Calculated properties

According to PBEsol, the Σ51 (117)[1-10] symmetric tilt grain boundary in fluorite NiSi2 (remark: not checked against measurements; a lower structure may exist; may depend on the cell's size) has a W_sep (work of separation) of 2.67 J/m2. According to B2GP-PLYP-D3(BJ)//ωB97X-D3(BJ), the gas-phase ion-pair formation e⁻ + ZnMe(OiPr) → ZnMe⁻ + OiPr⁺ (rearranged) + e⁻ (remark: not checked against measurements) has a reaction threshold energy from thermochemistry at 0 K of 8.69 eV. According to r2SCAN-D4/SMD//B3LYP-D4, the aqueous cleavage of the Si-N bond of Si(OPO(OH)2)(OH)2-NHSiH3 (a cluster model of nitride in phosphoric acid) by HF2⁻ (extra explicit waters: 3, etchant: 1 M, mechanism: associative) (remark: this method missed its lab check) has a G(reactant complex) − G(separated reactants) at 25 °C of -37.3 kJ mol⁻¹, a relative Gibbs energy of TS1 (Si-F bond forming and H transfer, 25 °C, separated reactants taken as zero) of -8.9 kJ mol⁻¹, a free energy of intermediate 1 (adduct) at 25 °C with respect to the separated reactants of -43.9 kJ mol⁻¹, a free energy of the second transition state (3 hydrogen transfers) with respect to the isolated reactants at 25 °C of -25.0 kJ mol⁻¹, a G_rel of intermediate 2 (adduct, 25 °C, reference: reactants at infinite separation) of -58.9 kJ mol⁻¹ and a ΔG(separated reactants → Si-N cleavage TS3) at 25 °C of -44.4 kJ mol⁻¹. According to r2SCAN+rVV10, a full inhibitor layer of 1,2,4-triazole (bound by triazole + NH2* → C2H2N3* + NH3) on amorphous Si3N4 film surface with NH2 and NH site densities of 4.3 and 4.3 nm⁻², respectively (1.16 nm² surface unit cell, packing density 3.4 molecules/nm²) (remark: one patch of a glass that a learned potential made; the slab has a lower form; this layer may not form) has a highest occupied state of the slab referenced to the vacuum level of -6.67 eV and a lowest unoccupied state of the slab, referenced to vacuum of -2.62 eV. According to scalar-relativistic Hartree-Fock, an isolated pair of neutral Be and Mg atoms (lowest electronic state found, head-on collision, by centre-of-mass energy) (remark: not checked against measurements) has a distance of closest approach at 1000 eV of 0.2195 Å and a distance of closest approach at 3000 eV of 0.1171 Å. At the scalar-relativistic r2SCAN level, an isolated neutral B–In atom pair (lowest-lying state found, rV(r)/(Z_1Z_2) in atomic units) (remark: not checked against measurements) shows a V(r)/[Z₁Z₂e²/(4πε₀r)] at a separation of 0.4 Å of 0.110, a V(r)/[Z₁Z₂e²/(4πε₀r)] at a separation of 0.45 Å of 0.0915, a V(r)/[Z₁Z₂e²/(4πε₀r)] at a separation of 0.5 Å of 0.0769, a V(r)/[Z₁Z₂e²/(4πε₀r)] at a separation of 0.6 Å of 0.0533, a V(r)/[Z₁Z₂e²/(4πε₀r)] at a separation of 0.7 Å of 0.0363 and a V(r)/[Z₁Z₂e²/(4πε₀r)] at a separation of 0.8 Å of 0.0250. According to r2SCAN+rVV10, a freestanding (100)-oriented brookite (Pbca) TiO2 film 6 cation layers thick (planes indexed using lattice constants 9.2, 5.4, 5.1 Å, after adsorption of 4 H2O on each face of the 28 Å² cell) (remark: not checked against measurements) has a surface stress along the 5.12 Å cell edge (tensile positive) of -3.62 N/m, a surface stress f⊥ (perpendicular to the 5.12 Å cell edge, positive for tension) of -0.08 N/m and an absolute off-diagonal component of the surface stress tensor, with one axis along the 5.12 Å cell edge of 0.00 N/m. At the r2SCAN+rVV10//rev-vdW-DF2 level, WBr5 adsorbed on the W(110) surface (remark: the same calculation in rev-vdW-DF2 missed its lab check on binding energies; some starts fell apart, so it may be short-lived) shows a harmonic Gibbs free energy of adsorption at 10 Pa and 200 °C of -5.29 eV, a harmonic Gibbs free energy of adsorption at 10 Pa and 300 °C of -5.00 eV and a harmonic Gibbs free energy of adsorption at 10 Pa and 400 °C of -4.72 eV. According to transition-state theory on rev-vdW-DF2//r2SCAN+rVV10 (no better than guessing on published processes), the initial uptake of (cyclopentadienyl)tris(dimethylamido)hafnium with no inhibitor on Ru(0001), with a full layer of H in fcc hollows versus amorphous SiO2 with 4.1 OH per nm² (at 10 Pa precursor) (remark: this method missed its lab check on sticking probabilities; first steps on ideal surfaces, not a film's selectivity; one patch of a glass that a learned potential made; the slab has a lower form; this approach missed its lab check on selectivity; uptake on H-covered Ru is rough) has a log10 of the uptake rate on H-covered Ru over that on SiO2 (150 °C) of -9.9, a log10 of the uptake rate on H-covered Ru over that on SiO2 (250 °C) of -9.1 and a log10 of the uptake rate on H-covered Ru over that on SiO2 (350 °C) of -8.5. According to ωB97M-V/SMD//B3LYP-D4, HCl-induced Hf–O bond scission in Hf(OH)3-OSi(OH)3 (a cluster representing hafnium silicate) in water (route starting with metal binding of the new group, in 1 M pre-associated etchant with 3 extra explicit solvent waters) (remark: this method missed its lab check; includes the metal's uptake of water; the metal may hold too few waters; forms with a further bridge, which can be much lower, were left out) has a reactant complex (RC) electronic energy relative to infinitely separated reactants of -161.5 kJ mol⁻¹, a ΔE‡_el (separated reactants → TS1, Hf-Cl bond formation) of -123.6 kJ mol⁻¹, an electronic energy of the first intermediate (bond intact, new non-water ligand on the metal) relative to the separated reactants of -165.5 kJ mol⁻¹, a TS2 electronic energy (2 × H transfer, vs. free reactants) of -109.2 kJ mol⁻¹, an IM2 electronic energy vs. isolated reactants (non-water ligand added to metal, target bond unbroken) of -126.4 kJ mol⁻¹ and an electronic energy change from the isolated reactants to the product complex of -134.5 kJ mol⁻¹. At the harmonic transition-state theory on r2SCAN+rVV10//rev-vdW-DF2 level, *CF3C(O)O → *CF2C(O)O + *F over Ru(0001) (remark: the same calculation in rev-vdW-DF2 missed its lab check on barriers) shows a log10 kf(200 °C) in s⁻¹ of 2.2, a log10 kf(300 °C) in s⁻¹ of 4.1, a log10 kf(400 °C) in s⁻¹ of 5.4 and a log10 of the backward rate constant in site⁻¹ s⁻¹ at 300 °C and unit coverages of -1.2. According to r2SCAN+rVV10, Zn-alloyed SrTiO3 perovskite with 1 Zn on the Sr sublattice per 4 formula units (stress-free, space group Pm, pseudocubic axes a ≤ b ≤ c) (remark: not checked against measurements) has a length of lattice vector a of 3.815 Å, a lattice parameter b of 3.849 Å, a unit cell parameter c of 3.987 Å, a volume per formula unit of 58.52 Å³, a mean angle subtended at a shared anion by adjacent octahedral cations of 157.3 deg and a max(abs(α − 90°), abs(β − 90°), abs(γ − 90°)) of 1.7 deg. According to rev-vdW-DF2, the reaction Nb(CO)* → Nb* + CO* on Si-terminated NbSi2(10-12) has a Nb–C distance in the transition state, breaking bond of 2.93 Å, a TS imaginary mode frequency with a frozen slab (absolute value) of 50 cm⁻¹, a q_Bader(ads) at the TS of 0.21 e and a zero-point energy correction to the forward activation energy of 0.00 eV. At the B2GP-PLYP-D3(BJ)//ωB97X-D3(BJ) level, the gas-phase dissociative ionization e⁻ + GaMe(NMe2) → Ga(NMe2)⁺ + CH3 + 2 e⁻ (remark: not checked against measurements) shows a reaction threshold energy from thermochemistry at 0 K of 8.49 eV. According to transition-state theory on ωB97M-V//r2SCAN+rVV10, the reaction Mo(CO)6 → Mo(CO)5* + CO at a full inhibitor layer of 1-octanethiol (bound by OctSH + OH* → C8H17S* + H2O; 4.5 per nm²) on OH-terminated amorphous Al2O3 (7.2 OH nm⁻²) (1.11 nm² slab cell, gas phase at 10 Pa) (remark: not checked against measurements; from a constrained structure, not a true saddle; one patch of a glass that a learned potential made; the slab has a lower form; with estimated vibrations) has a common logarithm of the forward reaction rate coefficient (per second, from the adsorbed state) at 250 °C of -32.6. At the RPBE//rev-vdW-DF2 level, the reaction BH* → B* + H* on Mo(321) shows an activation energy (Ea) relative to the adsorbed reactant state of 0.39 eV. At the r²SCAN level, InGaZnO4 (R3m) with Sn on 25% of the In sites (3.1×10²¹ cm⁻³) (crystal with Ga and Zn in separate layers, periodic array of neutral dopants, at the undoped r2SCAN lattice, site symmetry 3m) (remark: not checked against measurements) shows a mean nearest-neighbour distance of tin of 2.116 Å, a distance from Sn to its closest neighboring atom of 2.114 Å, a largest distance from Sn to a nearest neighbor of 2.119 Å, a magnitude of the Sn off-centring from the lattice site of 0.01 Å and an average nearest-neighbor distance of the replaced atom in the undoped crystal of 2.188 Å. At the PBE0-D3(BJ) level, gaseous Sc(SiMe3)Cl2 shows a dipole moment of the molecule, μ of 1.22 D, an orbital energy of the HOMO of -6.37 eV, a calculated H-L gap of 3.63 eV, a zero-point vibrational energy (ZPVE) of 296.6 kJ mol⁻¹, a S°(298 K) of 485 J/(mol K) and a calculated harmonic wavenumber of the strongest IR absorption band of 858 cm⁻¹. According to ωB97X-D3(BJ), the gas-phase abstraction MoHCp(CO)3 + OH → MoCp(CO)3 + H2O has a 298 K reaction entropy at 1 bar of 20.4 J/(mol K) and a zero-point vibrational energy contribution to the heat of reaction of 11.7 kJ mol⁻¹. At the r2SCAN+rVV10//PBE0-D3(BJ) level, the gas-phase reaction SiH3Cl → SiH2 + HCl (remark: not checked against measurements) shows a ΔrH(298 K) of 334.9 kJ mol⁻¹. According to r²SCAN, CoSi2 (Fm-3m) (CaF2-type, (110) biaxial tension, equal in-plane strains, zero out-of-plane normal stress) (remark: past the first instability in r2SCAN) has an average biaxial true stress at 14% equibiaxial strain of 22.8 GPa, an average biaxial true stress at 14.5% equibiaxial strain of 22.0 GPa, an average biaxial true stress at 15% equibiaxial strain of 21.5 GPa and an average biaxial true stress at 16% equibiaxial strain of 20.2 GPa. According to HSE06 on r2SCAN geometries, an O atom (bonded to 3 In; 2.65 Å from the defect) at interstitial H (charge -1; as H on metal; nearest metals In at 1.9 Å, In at 2.0 Å, In at 2.9 Å, In at 3.1 Å and In at 3.1 Å) in amorphous In2O3 (remark: such values missed their lab check; a learned potential made the glass; usually not the lowest form at this charge) has a ¹⁷O C_Q of 4.87 MHz. At the a collision-limit estimate on ωB97M-V//PBE0-D3(BJ) with Lindemann falloff level, the gas-phase reaction Al(CH3)BrCl → Al(CH3)Br + Cl (remark: not checked against measurements) shows a log10(k_max / s⁻¹) at 300 °C in 100 Pa N2, with k_max an upper bound on the rate constant of -29.0. According to r2SCAN+rVV10, cubic zinc-blende Al0.75Sc0.25N with 8.33% of the cations substituted by Ga (zero external stress, random alloy modelled by one Al32Sc12Ga4N48 SQS) has a cell volume per cation of 22.78 Å³. At the r2SCAN+rVV10 level, a free-standing (011) film of 6 cation layers cut from polar orthorhombic (Pca21) HfO2 (polar axis c, 1×2 cell, with 1 × (O²⁻ added on the positive face and O²⁻ taken off on the negative face) per 74 Å² cell) (remark: not checked against measurements) shows a ratio of mid-film to bulk polar displacement along the bulk polar direction of 127 %, an in-plane polar displacement of cations relative to anions at the film centre (magnitude) of 0.282 Å and a polar cation shift u⊥ w.r.t. anions (film center, toward the + face) of 0.232 Å. According to rev-vdW-DF2, an ordered monolayer of the carboxylic acid C11H5F17O2 (R-COOH → RCOO* + H*, R = 1H,1H,2H,2H-perfluorodecyl, H* on a surface anion) on clean (111) facet of Cu2O (Γ = 2.15 molecules nm⁻², 2/cell) (remark: not checked against measurements; a non-stoichiometric surface may be more stable; protons moved, so the layer isn't quite the equation's product; includes a rearrangement of the surface) has a monolayer formation energy per molecule from the uncoated substrate and the vapor (negative values favorable) of -2.13 eV and a SAM formation energy per area vs the unfunctionalized surface and gas-phase precursor (favorable when negative) of -4.6 eV/nm². At the r2SCAN+rVV10 level, a short-circuited metal-ferroelectric-metal capacitor of P4mm BaTiO3(001) with RuO2-terminated SrRuO3(001) as the metal (17 cation planes thick, ending in BaO, cubic perovskite SrRuO3 strained to fit the film, abrupt single-domain model, with La in place of all the outermost cations at its top interface, polarized away from the top interface, reached by spontaneous reversal from the opposite polarity, planes counted from the interface that the polarization points away from) (remark: not checked against measurements) shows a Fermi-level density of states of cation layer 13 of 2.3e-05 per eV per cation, a Fermi-level density of states of cation layer 14 of 0.0039 per eV per cation, a Fermi-level density of states of cation layer 15 of 0.00083 per eV per cation, a Fermi-level density of states of cation layer 16 of 0.058 per eV per cation and a Fermi-level density of states of cation layer 17 of 0.026 per eV per cation. At the LDA level, wurtzite-type Zn0.67Mg0.33O containing Ce at 2.08% of cation sites and charge-balancing cation vacancies at 2.08% of cation sites (zero stress, one Zn30Mg16CeO48 special quasirandom structure (SQS), single-domain) (remark: not checked against measurements) shows a piezoelectric coefficient e33 of 1.57 C m⁻², a piezoelectric coefficient e31 of -0.49 C m⁻², a piezoelectric coefficient e15 of -0.37 C m⁻² and an effective thin-film piezoelectric coefficient e31,f of -1.30 C m⁻². According to ωB97M-V/SMD//B3LYP-D4 with 12 explicit outer waters plus a DLPNO-CCSD(T) correction found without them, the aqueous equilibrium [MoO2(H3SiO4)(OH)(H2O)2] ⇌ [MoO3(H3SiO4)]⁻ + 2 H2O + H⁺ (ligand, in any protonation state: silicate) (remark: the same calculation in ωB97M-V/SMD missed its lab check; the method's mean absolute error on like measurements is 1.9 log units) has a pK_a at 25 °C of 2.2. At the HISS level, an N vacancy near the interface of SiO2 on GaN(1-100) (6.2 Å into the GaN from interface 2, at a site bonded to 4 Ga, Fermi level at the VBM of GaN, against N2 molecules) (remark: one site in one model; not checked against measurements) shows a defect formation energy in charge state +3 of -0.37 eV, a defect formation energy in charge state +2 of 0.37 eV, a defect formation energy in charge state +1 of 1.10 eV, a defect formation energy in charge state 0 of 4.60 eV and a defect formation energy in charge state -1 of 8.24 eV. At the rev-vdW-DF2 level, CN-covered Ni/Si-terminated NiSi(010) (b < a < c setting) (periodic surface cell of 1.16 square nanometres) (remark: the surface itself rearranges) shows a work function at an adsorbate density of 3.5 nm⁻² of 5.31 eV and an average Bader charge per adsorbate at a coverage of 3.5 nm⁻² of -0.96 e. At the TASK on r2SCAN geometries level, P42/mnm SnO2 containing 5.7×10²⁰ Hf atoms/cm³ in place of 2.08% of the Sn atoms (periodic neutral impurities, r2SCAN lattice of the undoped host, spin-orbit coupling neglected) (remark: not checked against measurements) shows an impurity potential seen by electrons 1.07 eV from EC at a crystal momentum transfer of 0.57 Å⁻¹ (rms matrix element × V_cell) of 65 eV Å³.